Crystal	Method	Remark	Dissociation energy at 0 K [eV]
gas-phase dissociation AlMeEt → AlMe + C2H5	ωB97M-V//ωB97X-D3(BJ)	not checked against measurements	1.52
CF3 + Br channel of gas-phase CF3Br dissociation	r²SCAN-D4//ωB97X-D3(BJ)	not checked against measurements	2.91
gas-phase dissociation GaMe(NHMe) → Ga(NHMe) + CH3	B2GP-PLYP-D3(BJ)//ωB97X-D3(BJ)	not checked against measurements	1.11
ZrF2 + F channel of gas-phase ZrF3 dissociation	ωB97M-V//ωB97X-D3(BJ)	not checked against measurements; a ground state's spin is unsure	6.94
RuCl2(OH) + Cl channel of gas-phase RuCl3(OH) dissociation	ωB97M-V//ωB97X-D3(BJ)	not checked against measurements; a ground state's spin is unsure	2.48
the gas-phase dissociation MgCl(SH) → MgCl + SH	CCSD(T)//ωB97X-D3(BJ)	not checked against measurements	3.55
gas-phase dissociation TiF(NMe2) → TiF + NMe2	ωB97M-V//ωB97X-D3(BJ)	not checked against measurements; unsure, as CCSD(T) disagrees	3.44
removal of SiH3 from gaseous AsH(SiH3) to leave AsH	PBE0-D3(BJ)//ωB97X-D3(BJ)	not checked against measurements	2.59
gas-phase dissociation Al(allyl)Me2 → Al(allyl)Me + CH3	r²SCAN-D4//ωB97X-D3(BJ)	not checked against measurements	3.02
gas-phase dissociation HfCl4(NMe3) → HfCl4 + NMe3	r²SCAN-D4//ωB97X-D3(BJ)	not checked against measurements	0.99
SiH(NSi2H6) + H channel of gas-phase SiH2(NSi2H6) dissociation	B2GP-PLYP-D3(BJ)//ωB97X-D3(BJ)	not checked against measurements	2.31
the gas-phase dissociation ZnO → Zn + O	ωB97M-V//ωB97X-D3(BJ)	not checked against measurements; spin-contaminated; the neutral has a lower form	1.11
removal of PF3 from gaseous Pt(CO)2(PF3) to leave Pt(CO)2	B2GP-PLYP-D3(BJ)//ωB97X-D3(BJ)	not checked against measurements	1.09
SbO(OH) + O channel of gas-phase SbO2(OH) dissociation	r²SCAN-D4//ωB97X-D3(BJ)	not checked against measurements	2.35
removal of NH2 from gaseous AlCl2(NH2) to leave AlCl2	ωB97M-V//ωB97X-D3(BJ)	not checked against measurements	4.64
TiCl2(NSi2H6) + Cl channel of gas-phase TiCl3(NSi2H6) dissociation	B2GP-PLYP-D3(BJ)//ωB97X-D3(BJ)	not checked against measurements	4.25